We ran DFT (r2SCAN) on ThMn2Si2 (I4/mmm, no. 139) and found that its heat of formation is -0.64 eV per atom.